crystal & space group & case & method & substitutional energy [eV] \\
\hline
Ca$_{3}$PdAl$_{3}$Ge$_{2}$ & P31m & arsenic-on-germanium substitution ($\mathrm{As_{Ge}}$), 1 in 6 & hybrid DFT (HSE06) & -1.20 \\
In3O4 & I41/amd & Si substituting for In (4-fold site), 1 in 12 & DFT-LDA & -0.77 \\